AlN$_2$ZnZr$_4$ [P$\bar{6}$m2]
functional: DFT-r2SCAN
mean atoms-in-molecules (AIM) basin volume for Zr: 14.6 Å^3
mean atoms-in-molecules (AIM) basin volume for Zn: 23.3 Å^3
mean atoms-in-molecules (AIM) basin volume for Al: 24.1 Å^3
mean atoms-in-molecules (AIM) basin volume for N: 12.4 Å^3

Na6Mn2V4O15 [P2/c]
functional: r2SCAN+U
mean atoms-in-molecules (AIM) basin volume for Na: 8.6 Å^3
mean atoms-in-molecules (AIM) basin volume for Mn: 9.9 Å^3
mean atoms-in-molecules (AIM) basin volume for V: 7.5 Å^3
mean atoms-in-molecules (AIM) basin volume for O: 16.4 Å^3

Co$_4$Ga$_2$Zr$_3$ [C2/m]
functional: DFT-r2SCAN
mean atoms-in-molecules (AIM) basin volume for Zr: 14.9 Å^3
mean atoms-in-molecules (AIM) basin volume for Co: 15.9 Å^3
mean atoms-in-molecules (AIM) basin volume for Ga: 15.9 Å^3

Ca2PaRh2 [C2/c]
functional: DFT-r2SCAN
mean atoms-in-molecules (AIM) basin volume for Ca: 15.9 Å^3
mean atoms-in-molecules (AIM) basin volume for Pa: 28.6 Å^3
mean atoms-in-molecules (AIM) basin volume for Rh: 32.6 Å^3

Ag$_2$CaGa$_2$ [P4/nmm]
functional: DFT-r2SCAN
mean atoms-in-molecules (AIM) basin volume for Ca: 14.9 Å^3
mean atoms-in-molecules (AIM) basin volume for Ag: 23.8 Å^3
mean atoms-in-molecules (AIM) basin volume for Ga: 20.0 Å^3

Ti2IrAl [F-43m]
functional: DFT-r2SCAN
mean atoms-in-molecules (AIM) basin volume for Ti: 10.8 Å^3
mean atoms-in-molecules (AIM) basin volume for Ir: 30.3 Å^3
mean atoms-in-molecules (AIM) basin volume for Al: 8.3 Å^3

MoFe4Pt [F-43m]
functional: DFT-r2SCAN
mean atoms-in-molecules (AIM) basin volume for Mo: 14.6 Å^3
mean atoms-in-molecules (AIM) basin volume for Fe: 10.8 Å^3
mean atoms-in-molecules (AIM) basin volume for Pt: 19.0 Å^3

AtBiCdO$_2$ [P2$_1$/m]
functional: r2SCAN+rVV10
mean atoms-in-molecules (AIM) basin volume for Bi: 21.1 Å^3
mean atoms-in-molecules (AIM) basin volume for Cd: 17.3 Å^3
mean atoms-in-molecules (AIM) basin volume for O: 14.3 Å^3
mean atoms-in-molecules (AIM) basin volume for At: 46.1 Å^3

Ba2SrB2S6 [C2/m]
functional: r2SCAN+rVV10
mean atoms-in-molecules (AIM) basin volume for Ba: 27.4 Å^3
mean atoms-in-molecules (AIM) basin volume for Sr: 18.4 Å^3
mean atoms-in-molecules (AIM) basin volume for B: 4.4 Å^3
mean atoms-in-molecules (AIM) basin volume for S: 31.9 Å^3

HgBr [I4/mmm]
functional: r2SCAN+rVV10
mean atoms-in-molecules (AIM) basin volume for Hg: 27.4 Å^3
mean atoms-in-molecules (AIM) basin volume for Br: 32.3 Å^3

BiCSbY$_4$ [Cmcm]
functional: r2SCAN+rVV10
mean atoms-in-molecules (AIM) basin volume for Y: 17.4 Å^3
mean atoms-in-molecules (AIM) basin volume for C: 18.0 Å^3
mean atoms-in-molecules (AIM) basin volume for Bi: 47.1 Å^3
mean atoms-in-molecules (AIM) basin volume for Sb: 46.5 Å^3

As$_2$MgO$_6$ [P6$_3$/mcm]
functional: DFT-r2SCAN
mean atoms-in-molecules (AIM) basin volume for Mg: 5.5 Å^3
mean atoms-in-molecules (AIM) basin volume for As: 5.7 Å^3
mean atoms-in-molecules (AIM) basin volume for O: 12.6 Å^3

Ca$_2$MgO$_6$Pu [P2$_1$/c]
functional: r2SCAN+U
mean atoms-in-molecules (AIM) basin volume for Ca: 11.8 Å^3
mean atoms-in-molecules (AIM) basin volume for Mg: 4.7 Å^3
mean atoms-in-molecules (AIM) basin volume for Pu: 13.4 Å^3
mean atoms-in-molecules (AIM) basin volume for O: 14.1 Å^3

As$_2$Fr$_4$O$_5$ [Cm]
functional: r2SCAN+rVV10
mean atoms-in-molecules (AIM) basin volume for Fr: 38.8 Å^3
mean atoms-in-molecules (AIM) basin volume for As: 22.6 Å^3
mean atoms-in-molecules (AIM) basin volume for O: 16.9 Å^3

Ce$_2$O$_4$SeSi [Pbcm]
functional: r2SCAN+U
mean atoms-in-molecules (AIM) basin volume for Ce: 18.1 Å^3
mean atoms-in-molecules (AIM) basin volume for Si: 2.8 Å^3
mean atoms-in-molecules (AIM) basin volume for O: 13.8 Å^3
mean atoms-in-molecules (AIM) basin volume for Se: 32.7 Å^3

F$_6$IrK$_3$ [P2$_1$/c]
functional: DFT-r2SCAN
mean atoms-in-molecules (AIM) basin volume for K: 19.4 Å^3
mean atoms-in-molecules (AIM) basin volume for Ir: 14.1 Å^3
mean atoms-in-molecules (AIM) basin volume for F: 16.0 Å^3

C10H12IN3O [P-1]
functional: r2SCAN+rVV10
mean atoms-in-molecules (AIM) basin volume for C: 10.1 Å^3
mean atoms-in-molecules (AIM) basin volume for H: 5.1 Å^3
mean atoms-in-molecules (AIM) basin volume for O: 19.9 Å^3
mean atoms-in-molecules (AIM) basin volume for N: 13.7 Å^3
mean atoms-in-molecules (AIM) basin volume for I: 52.0 Å^3

Hg2SiF6 [P-1]
functional: r2SCAN+rVV10
mean atoms-in-molecules (AIM) basin volume for Hg: 23.7 Å^3
mean atoms-in-molecules (AIM) basin volume for Si: 2.3 Å^3
mean atoms-in-molecules (AIM) basin volume for F: 13.1 Å^3

Y3Ni4In2 [C2/m]
functional: DFT-r2SCAN
mean atoms-in-molecules (AIM) basin volume for Y: 16.4 Å^3
mean atoms-in-molecules (AIM) basin volume for Ni: 19.3 Å^3
mean atoms-in-molecules (AIM) basin volume for In: 23.6 Å^3

FeNi$_2$ [Cmcm]
functional: DFT-r2SCAN
mean atoms-in-molecules (AIM) basin volume for Fe: 10.4 Å^3
mean atoms-in-molecules (AIM) basin volume for Ni: 11.3 Å^3

ordered Mg$_{0.2}$Zn$_{0.8}$Pt [P4/mmm]
functional: DFT-r2SCAN
mean atoms-in-molecules (AIM) basin volume for Mg: 5.2 Å^3
mean atoms-in-molecules (AIM) basin volume for Pt: 19.7 Å^3
mean atoms-in-molecules (AIM) basin volume for Zn: 10.1 Å^3

CrO$_6$TbTe [P$\bar{3}$1c]
functional: r2SCAN+U
mean atoms-in-molecules (AIM) basin volume for Tb: 14.3 Å^3
mean atoms-in-molecules (AIM) basin volume for Cr: 7.7 Å^3
mean atoms-in-molecules (AIM) basin volume for Te: 8.4 Å^3
mean atoms-in-molecules (AIM) basin volume for O: 13.5 Å^3

LuCd3 [Cmcm]
functional: DFT-r2SCAN
mean atoms-in-molecules (AIM) basin volume for Lu: 17.2 Å^3
mean atoms-in-molecules (AIM) basin volume for Cd: 24.2 Å^3

Fe$_4$ScZn$_8$ [I4/mmm]
functional: DFT-r2SCAN
mean atoms-in-molecules (AIM) basin volume for Sc: 12.1 Å^3
mean atoms-in-molecules (AIM) basin volume for Fe: 13.4 Å^3
mean atoms-in-molecules (AIM) basin volume for Zn: 14.9 Å^3

AsAu$_6$Cu$_5$ [Immm]
functional: DFT-r2SCAN
mean atoms-in-molecules (AIM) basin volume for Cu: 11.1 Å^3
mean atoms-in-molecules (AIM) basin volume for Au: 18.3 Å^3
mean atoms-in-molecules (AIM) basin volume for As: 16.7 Å^3

Hf6RuSb2 [P-62m]
functional: DFT-r2SCAN
mean atoms-in-molecules (AIM) basin volume for Hf: 17.4 Å^3
mean atoms-in-molecules (AIM) basin volume for Ru: 25.6 Å^3
mean atoms-in-molecules (AIM) basin volume for Sb: 29.4 Å^3

AlSi$_2$Sr$_2$ [C2/m]
functional: DFT-r2SCAN
mean atoms-in-molecules (AIM) basin volume for Sr: 20.9 Å^3
mean atoms-in-molecules (AIM) basin volume for Al: 18.2 Å^3
mean atoms-in-molecules (AIM) basin volume for Si: 35.5 Å^3

Mg$_3$Pd$_6$Pt [P2$_1$/m]
functional: DFT-r2SCAN
mean atoms-in-molecules (AIM) basin volume for Mg: 5.5 Å^3
mean atoms-in-molecules (AIM) basin volume for Pd: 19.8 Å^3
mean atoms-in-molecules (AIM) basin volume for Pt: 18.8 Å^3

La7Pt2In2 [Imm2]
functional: DFT-r2SCAN
mean atoms-in-molecules (AIM) basin volume for La: 28.8 Å^3
mean atoms-in-molecules (AIM) basin volume for Pt: 35.1 Å^3
mean atoms-in-molecules (AIM) basin volume for In: 42.2 Å^3

CrFeO$_3$ [R$\bar{3}$]
functional: r2SCAN+U
mean atoms-in-molecules (AIM) basin volume for Fe: 7.8 Å^3
mean atoms-in-molecules (AIM) basin volume for Cr: 7.6 Å^3
mean atoms-in-molecules (AIM) basin volume for O: 11.4 Å^3

C$_3$La$_2$N$_6$ [R$\bar{3}$c]
functional: DFT-r2SCAN
mean atoms-in-molecules (AIM) basin volume for La: 21.0 Å^3
mean atoms-in-molecules (AIM) basin volume for C: 7.3 Å^3
mean atoms-in-molecules (AIM) basin volume for N: 20.7 Å^3

C16H15NO3 [P-1]
functional: r2SCAN+rVV10
mean atoms-in-molecules (AIM) basin volume for C: 8.5 Å^3
mean atoms-in-molecules (AIM) basin volume for H: 6.3 Å^3
mean atoms-in-molecules (AIM) basin volume for O: 14.7 Å^3
mean atoms-in-molecules (AIM) basin volume for N: 11.1 Å^3